{"formula": "cubic BeZn₃Se₄", "sg": "#215", "xc": "DFT-r2SCAN", "V/N [A^3/atom]": 21.3}
{"formula": "tetragonal SnCa₃Se₄", "sg": "#123", "xc": "HSE06 with spin-orbit coupling where it matters, at 300 K", "m*_DOS,h (HSE06) [m0]": 0.60}
{"formula": "cubic GaY₄Se₃", "sg": "#221", "xc": "DFT-r2SCAN", "D_calc [g/cc]": 5.64, "E_hull (compound itself excluded from the hull) [meV/atom]": 4, "D(E_F) [per eV per atom]": 0.27}
{"formula": "RbScO2", "sg": "P63/mmc", "case": "(0001) surface", "xc": "DFT-r2SCAN", "surface energy [J/m²]": 0.64}
{"formula": "rhombohedral ordered Hf₀.₅Ti₀.₅N", "sg": "#166", "xc": "DFT-r2SCAN", "shear modulus [GPa]": 178, "Young's modulus [GPa]": 439}
{"formula": "triclinic Ti₁₁Ba₂O₂₄(11̄0) surface", "sg": "#1", "xc": "DFT-r2SCAN", "remark": "may be polar", "surface energy [J/m²]": 1.08}
{"formula": "rhombohedral MoTl₂I₆", "sg": "#148", "xc": "r2SCAN+rVV10", "highest magnetic moment on any atom [μ_B]": 1.87, "saturation magnetic polarisation J_s [T]": 0.07, "modulus of the electron spin polarization P(E_F) [%]": 100, "energy change from FM to the most stable non-FM ordering [meV per magnetic atom]": 22}
{"formula": "trigonal PtIr₂", "sg": "#164", "xc": "DFT-r2SCAN", "K_0 [GPa]": 336}
{"formula": "La3CuSiS7", "sg": "P63", "xc": "DFT-HSE06", "calculated energy band gap [eV]": 2.66}
{"formula": "orthorhombic BeKPO₄", "sg": "#33", "xc": "DFT-r2SCAN", "shear modulus [GPa]": 40, "Young's modulus [GPa]": 98}
{"formula": "tetragonal ThNI(001) surface", "sg": "#129", "xc": "the study of adsorption in HSE06+D4 (starting from r2SCAN+rVV10's structures)", "ΔE_ads of H (HSE06-D4) [eV]": 2.10}
{"formula": "Fe2Pd3", "sg": "Cmcm", "xc": "DFT-r2SCAN", "highest magnetic moment on any atom [μ_B]": 3.42, "saturation magnetic polarisation J_s [T]": 1.24, "modulus of the electron spin polarization P(E_F) [%]": 49, "energy change from FM to the most stable non-FM ordering [meV per magnetic atom]": 42}
{"formula": "triclinic Sc₄Nb₄TeO₄₈P₈S₃", "sg": "#1", "xc": "r2SCANh", "calculated energy band gap [eV]": 3.67}
{"formula": "orthorhombic PbGeS₂", "sg": "#26", "xc": "HSE06 with spin-orbit coupling", "offset of the lowest direct bandgap above the fundamental bandgap (HSE06 hybrid functional with spin–orbit interaction) [eV]": 0.43}
{"formula": "triclinic GaNiO₃", "sg": "#2", "xc": "r2SCAN+U", "remark": "the magnetic order is undecided", "magnetic moment per atom [μB per atom]": 0.00}
{"formula": "tetragonal AlSr₂O₃Br", "sg": "#129", "xc": "r2SCAN+U, at the ground state's structure", "estimated E_C − E_5d(Ce³⁺) [eV]": 1.06}
{"formula": "tetragonal ordered CdTe₀.₂₅S₀.₇₅", "sg": "#121", "xc": "DD-r2SCANH with spin-orbit coupling", "difference between the lowest direct and fundamental band gaps (E_dir − E_g) in DD-r2SCANH [eV]": 0.00}
{"formula": "TmAl3(BO3)4", "sg": "R32", "xc": "r2SCAN+rVV10", "K_0 [GPa]": 213}
{"formula": "rhombohedral CsPO₂NH", "sg": "#148", "xc": "DFT-HSE06", "calculated energy band gap [eV]": 6.82}
{"formula": "L12 Zn₃Nb", "sg": "#221", "xc": "DFT-PBEsol", "magnetic moment per atom [μB per atom]": 0.00}
{"formula": "tetragonal GdLi", "sg": "#129", "xc": "DFT-r2SCAN", "average energy of a set of vacancies [eV]": 1.05}
{"formula": "rhombohedral AlZn₂Ag", "sg": "#166", "xc": "r2SCAN+rVV10", "shear modulus [GPa]": 41, "Young's modulus [GPa]": 108}
{"formula": "Sr4Sn11WO16", "sg": "P1", "xc": "DFT-r2SCAN", "K_0 [GPa]": 37}
{"formula": "monoclinic SnZnAg₂TeS₃", "sg": "#8", "xc": "HSE06 with spin-orbit coupling where it matters, at 300 K", "m*_DOS,h (HSE06) [m0]": 2.08}
{"formula": "monoclinic Ga₃₁RuSb₂₄As₈", "sg": "#8", "xc": "r2SCAN+rVV10", "heat of formation [eV atom⁻¹]": -0.22}
{"formula": "monoclinic MoNb₃Ta₆", "sg": "#11", "xc": "DFT-r2SCAN", "V/N [A^3/atom]": 17.8}
{"formula": "dolomite-type SrSnB₂O₆", "sg": "#148", "xc": "r2SCAN+rVV10", "calculated minimum vertical gap between the valence and conduction bands [eV]": 5.18}
{"formula": "hexagonal Sn₃Zr₅", "sg": "#193", "xc": "r2SCAN+rVV10", "elongation ratio of the Wulff shape": 1, "flatness of the minimum-surface-energy crystal shape": 1.08, "fractional area of the dominant set of symmetry-equivalent faces on the Wulff polyhedron [%]": 30, "area-weighted mean surface energy from the Wulff construction [J/m²]": 1.837, "energy of formation for a particle 5 nanometres in size [eV atom⁻¹]": -0.347, "equilibrium morphology sphericity": 0.97}
{"formula": "Gd2Cu2Tl", "sg": "Cmmm", "xc": "DFT-r2SCAN", "highest magnetic moment on any atom [μ_B]": 7.18, "saturation magnetic polarisation J_s [T]": 1.61, "modulus of the electron spin polarization P(E_F) [%]": 20, "energy change from FM to the most stable non-FM ordering [meV per magnetic atom]": 5}
{"formula": "hexagonal SnCuTi", "sg": "#186", "xc": "DFT-r2SCAN", "heat of formation [eV atom⁻¹]": -0.24}
{"formula": "Gd3Pd6Al2", "sg": "Im-3m", "case": "(310) surface", "xc": "DFT-r2SCAN", "surface energy [J/m²]": 1.44}
{"formula": "CsSH", "sg": "P21/m", "xc": "DFT-HSE06", "calculated minimum vertical gap between the valence and conduction bands [eV]": 4.31, "calculated E_g (with SOC) [eV]": 4.28}